- the reaction HI* → H* + I* on Mo(110) precovered with 10.7 O per nm², 1.12 nm² cell: RPBE//rev-vdW-DF2 (remark: the layer has a lower arrangement that the search missed; the saddle is mainly another motion than the bond's breaking; the clean surface's value is doubtful) ΔE_TS relative to the clean surface (gas-phase reference for both) 0.48 eV
- reaction Ru(PhEt)(chd)* → Ru(chd)* + PhEt* on Ru(0001) precovered with 1.3 PhEt per nm², 1.59 nm² cell, PhEt: ethylbenzene, chd: 1,3-cyclohexadiene: optB88-vdW//rev-vdW-DF2 (remark: the same calculation in rev-vdW-DF2 missed its lab check on clean surfaces' barriers; the clean surface's value is doubtful; the saddle is mainly another motion than the bond's breaking) ΔE_TS relative to the clean surface (gas-phase reference for both) 0.18 eV
- reaction Rh(CO)* → Rh* + CO* on Rh(111) precovered with 9.9 AlCl per nm², 1.01 nm² cell: RPBE//rev-vdW-DF2 ΔE_TS relative to the clean surface (gas-phase reference for both) 1.25 eV